Calculated properties

ωB97M-V/C-PCM//B3LYP-D4 run on aqueous Ge–Si oxidation reaction between H₂O₂ and the Ge(SiH₃)₂(OH)–SiH₃ molecular cluster model of SiGe, microsolvated by 3 additional H2O, c(etchant) = 1 mol/L, oxidation in multiple steps (remark: this method missed its lab check) finished: Gibbs energy of the first intermediate relative to the separated reactants (with the bond whole, 25 °C) = 85.2 kJ/mol, Gibbs energy of the second intermediate relative to the separated reactants (with the bond whole, 25 °C) = 47.5 kJ/mol, Gibbs energy of the third intermediate relative to the separated reactants (with the bond broken and nothing in its place, 25 °C) = 43.2 kJ/mol, Gibbs energy of the fourth transition state relative to the separated reactants (Ge-O forms and O-O breaks, 25 °C) = 71.9 kJ/mol, Gibbs energy of the product complex relative to the separated reactants (25 °C) = -425.9 kJ/mol
ωB97M-V/C-PCM//B3LYP-D4 run on the aqueous cleavage of the Zr-N bond of ZrF3-NHZr(OH)3 (a cluster model of the oxidised surface of a nitride of Zr) by H2O2 (keeping its O-O bond), 3 further explicit waters, etchant at 1 mol/L, a path on which the metal first binds the new group (remark: this method missed its lab check; includes the metal's uptake of water; the metal may hold too few waters; forms with a further bridge, which can be much lower, were left out) finished: Gibbs energy of the first intermediate relative to the separated reactants (with the bond whole and a new group other than water on the metal, 25 °C) = -206.7 kJ/mol, Gibbs energy of the second intermediate relative to the separated reactants (with the bond whole and a new group other than water on the metal, 25 °C) = -238.4 kJ/mol, Gibbs energy of the third transition state relative to the separated reactants (Zr-N breaks and H transfer, 25 °C) = -162.9 kJ/mol